{"formula": "AuSiAsTe", "sg": "I212121, #24", "xc": "r2SCAN+rVV10", "net spin moment [μB/atom]": 0.0}
{"formula": "TaYRa2O6", "sg": "Fm-3m, #225", "xc": "r2SCANh", "net spin moment [μB/atom]": 0.0}
{"formula": "Cs2C3O7", "sg": "P21, #4", "xc": "r²SCAN", "net spin moment [μB/atom]": 0.0}
{"formula": "Pb2FeY3La3", "sg": "P-62m, #189", "xc": "PBEsol", "net spin moment [μB/atom]": 0.0}
{"formula": "In2CaBa4Sb", "sg": "I4/mcm, #140", "xc": "PBEsol", "net spin moment [μB/atom]": 0.1}
{"formula": "TaBeB", "sg": "P63/mmc", "xc": "r²SCAN", "net spin moment [μB/atom]": 0.0}
{"formula": "MnLa2As2Te", "sg": "Pmmn, #59", "xc": "r²SCAN", "net spin moment [μB/atom]": 0.0}
{"formula": "manganese tetraborate (MnB4O7)", "sg": "F-43m, #216", "xc": "r²SCAN", "net spin moment [μB/atom]": 0.0}